Simulation summary

crystal; space group; case; functional; result
Pb2ZrNbO6; P4/mmm; -0.75% uniaxial strain along [001]; GGA-PBE; "D(E) averaged from about 0.2 eV below to about 0.2 eV above EF 0.372 states/eV per atom; longitudinal stress in uniaxial tension (+) or compression (−) -1.825 GPa"
aluminium tantalate (AlTaO4); I41md, tetragonal; -; HSE06@PBE; computed lowest direct bandgap 4.573 eV